Simulation summary

| Compound | Symmetry | Method | Colour CIELAB (L*) | Colour CIELAB (a*) | Colour CIELAB (b*) | Colour CIELAB (C*) |
|---|---|---|---|---|---|---|
| Rh3Ir2Pt3 | Immm | r2SCAN | 91 | 0.00 | 2 | 2 |
| Al$_{4}$InPt$_{3}$Ca$_{2}$ | P$\bar{4}$m2 | r2SCAN | 85 | -1 | 7 | 7 |